| crystal | symmetry | system | theory | remark | result |
|---|---|---|---|---|---|
| cassiterite (stannic oxide) | - | vanadium-for-tin substitution, net spin moment: 0 μB for charge +1, 1 μB for charge 0 | HISS + one-dimensional multiphonon theory with HSE06 coupling | other routes probably dominate; depends on where the coupling is taken; such values missed their lab check badly, and real capture can be far faster | direct multiphonon capture cross-section at 300 K (electron capture at charge +1) 1.5e-19 cm² |
| ZrSiO4 | I41/amd | F on O's site next to a vacancy of Zr, charge 0, spin 1/2, about C1 symmetry, nucleus: O with 1 Si at 1.61 Å and 2 Zr at 2.15 to 2.28 Å, 2.72 Å from the atom with the most spin | r2SCAN on HSE06 geometries | this charge is never the stable one; the sign means little, as η is near 1 | quadrupole coupling eQVzz/h of ¹⁷O -2.38 MHz |
| monoclinic zirconium dioxide | #14 | chlorine-for-oxygen substitution complexed with an aluminum-for-zirconium substitution, charge -1, spin 1/2, on the O site with 3 Zr at a mean 2.09 Å, about C1 symmetry, nucleus: O with 4 Zr at 2.12 to 2.30 Å, 2.12 Å from the atom with the most spin | r2SCAN on HSE06 geometries | in a test radical the isotropic part was over 25% off the all-electron value | isotropic ¹⁷O hyperfine coupling a -3.24 MHz; axial ¹⁷O hyperfine coupling b (A∥ = a + 2b) -6.12 MHz |
| fluorinated (111)-oriented slab of bixbyite In2O3 with 3.4 × 10¹⁴ fluorine atoms per cm² | - | ligand transfer F* + AlCl(CH3)2 → Cl* + AlF(CH3)2, which hands Cl to a top In atom (originally bonded to 3 O and 3 F), surface area of 1.78 nm² per cell | HSE06-D3(BJ)//r2SCAN+rVV10 | not checked against measurements | energy of the most strongly bound state found (relative to the separated reactants) -3.13 eV; reaction energy (from the most strongly bound state found to the separated products) 2.41 eV |
| RuO2 (ruthenium(IV) oxide) | #136 | He trapped at a vacancy of O, He coordination: 3 Ru + 1 O | r2SCAN+rVV10 on rescaled r2SCAN geometries | not checked against measurements; run without spin, though r2SCAN would give the crystal moments; it has a very soft mode at the vacancy, so its vibrations are rough | binding energy of interstitial He to the vacancy (positive if they attract, with zero-point energy from r2SCAN) 1.47 eV |
| 4H-silicon carbide | #186 | titanium-for-silicon substitution complexed with a scandium-for-silicon substitution, 4H polytype, charge 0, spin 1/2, on the quasi-cubic site of Si and the quasi-cubic site of Si, about C1 symmetry, nucleus: Ti with 4 C at 1.93 to 2.02 Å, part of the defect, 5.13 Å from the atom with the most spin | PBEsol on HSE06 geometries | transition-metal guests' couplings missed their lab check | isotropic ⁴⁷Ti hyperfine coupling a -0.48 MHz; axial ⁴⁷Ti hyperfine coupling b (A∥ = a + 2b) 0.04 MHz |
| bare hexagonal La2O3(0001) | - | ordered monolayer of the thiol C12H26S (R-SH → RS* + H*, R = dodecyl, H* on a surface anion) | rev-vdW-DF2 | this kind of calculation missed its lab check; at one density or more, includes a rearrangement of the surface | packing density with the lowest energy per molecule (out of 2.99, 3.74 and 4.99) 3.74 molecules/nm² |
| alpha-quartz SiO2 | P3221 | C on O's site next to F on O's site, net spin 0 μB at charge +3 and 1 μB at charge +2 | r2SCAN meta-GGA | one charge is never the lowest (negative U); the pair isn't bound at some charges; an unsure charge correction | mass-weighted displacement ΔQ between the charge states (+3/+2) 1.96 amu^½ Å; largest displacement of an atom between the charge states (+3/+2) 0.18 Å |
| initially clean β-Si3N4(10-10) surface after adsorption of 1.5 HBr molecules per nm² | - | reaction HBr(g) → HBr(surface, split or whole), surface area of 1.32 nm² per cell | r2SCAN+rVV10 | not checked against measurements; a rebuilt layer, which a real surface needn't reach | mean reaction energy (from zero up to this coverage) -4.32 eV; mean reaction energy (from 0.8 per nm² up to this coverage) -4.44 eV |
| α-In2Se3-type monolayer of Al2Se3 at the transition state of uniform reversal with its dipole opposite to the polar form's | - | polar form with fourfold metal below and sixfold above, applied vertical field D/ε0, positive upward, atoms fixed | r2SCAN+rVV10 | not checked against measurements | energy relative to its polar form at -2 V/nm 171.36 meV per 5-atom cell; energy relative to its polar form at -1 V/nm 158.09 meV per 5-atom cell; energy relative to its polar form at -0.4 V/nm 150.18 meV per 5-atom cell; energy relative to its polar form at 0 V/nm 144.93 meV per 5-atom cell; energy relative to its polar form at 0.4 V/nm 139.70 meV per 5-atom cell; energy relative to its polar form at 1 V/nm 131.88 meV per 5-atom cell |
| o-hafnia | #29 | missing oxygen atom complexed with a scandium-for-hafnium substitution, ground-state configuration in each charge state | HSE06 hybrid DFT | not checked against measurements | relaxation volume (charge -1, Fermi level at the valence band top) -1.5 Å³; relaxation volume (charge -1, Fermi level at the conduction band bottom) -2.9 Å³; slope of the formation energy with tensile biaxial strain in the (001) plane (charge -1, Fermi level at the valence band top) 14 meV/%; slope of the formation energy with tensile strain under uniaxial stress along [100] (charge -1, Fermi level at the valence band top) 28 meV/% |
| amorphous oxide with a metal composition of In:Ga:Zn = 2:3:1 | - | O atom (of a hydroxyl; neighbours Ga at 1.89 Å (which has 5 O), In at 2.10 Å (6 O), Zn at 2.27 Å (5 O); H at 0.990 Å; 0.99 Å from the defect) at interstitial H (charge +1; as a hydroxyl; nearest metals Ga at 2.4 Å, Ga at 2.5 Å, Ga at 2.6 Å, In at 2.8 Å and Zn at 2.8 Å), spectral broadening 1 eV, measured ZnO peak used as the energy calibration standard | LAK with a full core hole on r2SCAN geometries | not checked against measurements; a learned potential made the glass | peak cross-section of the O K-edge absorption (1st of 2 peaks) 0.92 Mb; peak cross-section of the O K-edge absorption (2nd of 2 peaks) 1.24 Mb |
| heavily doped SiGe (F-43m) with 3.12% substitution of Si by O ([O] = 7.3×10²⁰ cm⁻³) | - | ordered alloy at its undoped r2SCAN lattice constants, regularly spaced neutral dopants with local 3m symmetry, without spin-orbit effects | r2SCAN meta-GGA | not checked against measurements; another form is close in energy, and other methods may prefer it | calculated mean energy of the impurity band in the gap (above the valence band edge) 0.70 eV; calculated bottom of the impurity band in the gap (above the valence band edge) 0.26 eV; calculated top of the impurity band in the gap (above the valence band edge) 0.86 eV; filling of the impurity band in the gap 0.0 %; share on O of the impurity band in the gap 5 %; share on O's neighbors of the impurity band in the gap 44 % |
| ordered Hf0.5Zr0.5O2 | #7 | nitrogen-for-oxygen substitution complexed with a gallium-for-hafnium substitution, polar orthorhombic phase, Hf and Zr in alternate (001) planes, charge +3, spin 1/2, on the O site with 1 Hf and 2 Zr at a mean 2.11 Å, about C1 symmetry, nucleus: O with 2 Zr at 2.05 to 2.17 Å and 1 Hf at 2.12 Å, 3.92 Å from the atom with the most spin | PBEsol on HSE06 geometries | - | isotropic ¹⁷O hyperfine coupling a -1.85 MHz; axial ¹⁷O hyperfine coupling b (A∥ = a + 2b) -1.23 MHz; quadrupole coupling eQVzz/h of ¹⁷O 1.86 MHz; net spin on the atom (in its Voronoi cell) 0.007 electrons |
| (100)-oriented germanium (2x1 reconstruction, each dimer atom passivated by one hydrogen atom) | - | ordered monolayer of the alkene C13H26O (Ge-H* + R-CH=CH2 → Ge-CH2CH2R*, R = 11-hydroxyundecyl), 3.13 molecules/nm², 1 per cell | BEEF-vdW on rev-vdW-DF2 geometries | not checked against measurements | reaction energy per molecule (from the uncoated surface and the gas, negative if favourable) -1.88 eV |
| amorphous In-Ga-Zn oxide (In:Ga:Zn = 2:1:3) | - | Zn atom (bonded to 4 O and 1 H; to 5 O without the defect; 1.76 Å from the defect) at an O vacancy holding one H (charge +1; as H on metal; the missing O was bonded to 1 In, 1 Ga and 2 Zn; nearest metals Zn at 1.8 Å, Zn at 1.9 Å, In at 2.2 Å, Ga at 2.3 Å and Zn at 3.4 Å) | LAK on r2SCAN geometries | such values missed their lab check; a learned potential made the glass | quadrupole coupling C_Q of ⁶⁷Zn -15.3 MHz |
| rutile (titania) | - | rhenium-for-titanium substitution, total spin moment of 1 μB in the +2 charge state and 2 μB in the +1 charge state, with a metastable structure in the +1 charge state | HISS | depends on the cell's size; such barriers missed their lab check, and real ones can be far lower | classical capture barrier from the configuration-coordinate curves (electron capture at charge +2) 0.18 eV; Marcus capture barrier (electron capture at charge +2) 0.12 eV |
| rhombohedral LAO | #167 | silicon-for-aluminum substitution complexed with a nitrogen-for-oxygen substitution, ground-state configuration in each charge state | r2SCAN meta-GGA | rough, as the host's stress is far from linear; not checked against measurements | lowest principal value of the elastic dipole (positive if it expands the crystal) (charge 0) -5.3 eV; middle principal value of the elastic dipole (positive if it expands the crystal) (charge 0) -4.3 eV; highest principal value of the elastic dipole (positive if it expands the crystal) (charge 0) -1.0 eV |
| N on Si's site near the interface of SiO2 on Si(001) (model 3) | - | 3.9 Å deep in Si, measured from interface 1 | HSE06 hybrid DFT | one site in one model; this method missed its lab check | transition level above valence band of Si (0/-1) 0.68 eV |
| [SbF4(OH)]2− in water | - | spin singlet, distorted square-pyramidal coordination | B3LYP-D4/C-PCM with no outer waters | - | highest harmonic wavenumber 3770 cm-1 |
| Mo3Si(110) surface reaction MoCl5* → MoCl4* + Cl* (Si-terminated slab, 8.9 at./nm² of preadsorbed Si) | - | in-plane cell area 1.35 nm² | RPBE//rev-vdW-DF2 | it may split as it lands; further bonds break past the saddle | activation barrier from the adsorbed reactant 0.56 eV |
| one chlorine atom introduced into the amorphous Ti42C17N41 structure | - | single supercell, highest transition state along the optimal percolating route, d(C) = 1.89 Å, d(Ti) = 2.39, 2.48, 2.63, 2.98, 3.04 Å, no ZPE | RPBE on rescaled r2SCAN geometries | not checked against measurements; the glass itself settled at a saddle, which makes this unsure; for H in metallic glasses such barriers are mostly above the measured ones; a learned potential made the glass | activation energy of permeation (per atom, from Cl2 gas) 3.56 eV; activation energy of diffusion 4.44 eV |
| hydroxylated wz-ZnO(0001) (5.6 μ-OH nm⁻²) | - | surface O atom (bonded to Zn, and to Si of the adsorbate; accepting an H bond from O; 0.7 Å above the adsorbate-free surface's top heavy atom) beside reacted Si2Cl6 (split into Cl5Si2 (on O) and Cl (on Zn)), surface coverage 0.92 nm⁻² | r2SCAN on r2SCAN+rVV10 geometries | the slab has an unscreened polarization field; other products may be lower | Bader charge of O (ground state) -1.50 e; Bader charge of O (with the core hole, counting its charge) -0.88 e |
| the second transition state in the aqueous oxidation of the Zn-S bond of Zn(OH)(H2O)2-SH (a cluster model of ZnS) by Br2 | - | 3 further explicit waters, etchant at 1 mol/L, multistep oxidation; at this point: Br-Br breaks and 2 H transfers | ωB97M-V/SMD//B3LYP-D4 | - | Zn-S Wiberg bond order (bond to the leaving group) 0.25; intrinsic atomic orbital charge on the central Zn 1.51 e; intrinsic atomic orbital charge on the leaving S -0.39 e |